DFT results

r2SCAN+rVV10 run on ordered CuAlTe1.5S0.5 (C2), (110) face, Cu-terminated, with Te beneath, from the bulk band edges finished: E_vac − E_CBM = 3.57 eV
r²SCAN run on CaMgOS (Pca2_1), (010) face, CaS-terminated, with MgO beneath, from the bulk band edges finished: E_vac − E_CBM = 1.92 eV
r²SCAN run on Gd6IrO12 (R-3), (10-11) face, O-terminated, with O and Gd beneath, from the bulk band edges finished: E_vac − E_CBM = 4.79 eV
r2SCAN+rVV10 run on ZnAl2Te4 (I-4), (100) surface, ending in 2 Te over ZnAl2, from the bulk band edges finished: E_vac − E_CBM = 4.06 eV
r²SCAN run on ordered Mg0.5Cd0.5SiP2 (I-4), (001) face, terminated by half a layer of CdSi, with 2 P beneath, from the bulk band edges finished: E_vac − E_CBM = 3.50 eV
HSE run on MnAlF5 (Cmcm), (110) surface, ending in 2 F over Al, from the bulk band edges finished: E_vac − E_CBM = 1.72 eV
HSE run on Sr2PbO4 (Pbam), (111) face, terminated by 2 O, with Sr beneath, from the bulk band edges finished: E_vac − E_CBM = 2.73 eV
r2SCAN+rVV10 run on Cu4HfTe4 (I-42m), (112) face, Hf-terminated, with Te beneath, from the bulk band edges finished: E_vac − E_CBM = 2.47 eV
HSE run on Rb2Ni(H2P2O7)2·2H2O (P-1), (100) face, O-terminated, with H beneath, from the bulk band edges finished: E_vac − E_CBM = 1.12 eV
HSE run on NaBeAs (P6_3/mmc), (0001) face, terminated by half a layer of Na, with BeAs beneath, from the bulk band edges finished: E_vac − E_CBM = 0.19 eV
HSE run on Na3AlP2 (Ibam), (110) face, terminated by half a layer of Na, with Na beneath, from the bulk band edges finished: E_vac − E_CBM = 0.55 eV
HSE run on La3InTe6 (Cmc2_1), (110) face, Te-terminated, with La, Te, Te, La, Te, In and LaTe beneath, from the bulk band edges finished: E_vac − E_CBM = 3.85 eV
HSE run on Sr2MgWO6 (Fm-3m), (111) surface, ending in half a plane of Mg over SrO3, from the bulk band edges finished: E_vac − E_CBM = 0.65 eV
r²SCAN run on AgCuHgSiSe4 (I-4), (103) face, Ag-terminated, with Se beneath, from the bulk band edges finished: E_vac − E_CBM = 5.11 eV
r2SCAN+rVV10 run on RbAuSe (Cmcm), (100) surface, ending in RbAuSe over RbAuSe, from the bulk band edges finished: E_vac − E_CBM = 2.37 eV
r2SCAN+rVV10 run on WMoSe4 (Cmm2), (010) surface, ending in 2 Se over WMo, from the bulk band edges finished: E_vac − E_CBM = 4.08 eV
r²SCAN run on Ag2AlBSe4 (I-4), (102) face, Se-terminated, with Ag2AlBSe beneath, from the bulk band edges finished: E_vac − E_CBM = 3.98 eV
r2SCAN+U run on Mg2V3O8 (C2/m), (100) face, Mg-terminated, with 2 O beneath, from the bulk band edges finished: E_vac − E_CBM = 3.38 eV
HSE run on Y6MnSi2S14 (P3), (10-10) face, S-terminated, with S and Y beneath, from the bulk band edges finished: E_vac − E_CBM = 3.66 eV
HSE run on CaMoO3 (P2_1/c), (100) face, CaO-terminated, with O beneath, from the bulk band edges finished: E_vac − E_CBM = 1.34 eV
HSE run on Ba8Hf3Sb4O24 (I4/mmm), (112) face, terminated by half a layer of Sb, with Ba4O12 beneath, from the bulk band edges finished: E_vac − E_CBM = 0.72 eV
r2SCAN+rVV10 run on ZnSb2F12 (P-1), (011) surface, ending in F over F and F, from the bulk band edges finished: E_vac − E_CBM = 6.26 eV
r2SCAN+U run on 9R-BaMnO3, (10-14) face, terminated by half a layer of O, with Mn beneath, from the bulk band edges finished: E_vac − E_CBM = 3.75 eV
HSE run on ordered LiTa0.125Nb0.875O3 (R3), (10-10) face, terminated by 4 O, with Li4Nb4O4 beneath, from the bulk band edges finished: E_vac − E_CBM = 3.42 eV
HSE run on GdNbO4 (C2/c), (010) surface, ending in 2 O over Gd, from the bulk band edges finished: E_vac − E_CBM = 3.06 eV
r²SCAN run on BiRu2O6 (P-31m), (10-11) face, O-terminated, with O and Ru beneath, from the bulk band edges finished: E_vac − E_CBM = 5.73 eV
HSE run on thortveitite-type Ca2As2O7 (C2/m), (010) surface, ending in Ca over 2 O, from the bulk band edges finished: E_vac − E_CBM = 1.41 eV
r²SCAN run on Ba2NdBiO6 (C2/m), (11-1) face, O-terminated, with NdBiO2 beneath, from the bulk band edges (remark: 4f levels left out) finished: E_vac − E_CBM = 2.79 eV
HSE run on Sc3MoO7 (C222_1), (110) face, O-terminated, with 2 O and 2 Sc beneath, from the bulk band edges finished: E_vac − E_CBM = 4.49 eV
HSE run on Ba2HfSnO6 (Fm-3m), (110) surface, ending in half a plane of O over Ba2HfSnO2, from the bulk band edges finished: E_vac − E_CBM = 1.54 eV
r²SCAN run on ordered Ga1.5Al0.5O3 (R-3), (0001) face, Ga-terminated, with 3 O and Al beneath, from the bulk band edges finished: E_vac − E_CBM = 2.69 eV
r²SCAN run on ordered Cd0.5Zn0.5S (Cm), (30-1) face, Cd2Zn2S3-terminated, with S beneath, from the bulk band edges finished: E_vac − E_CBM = 4.39 eV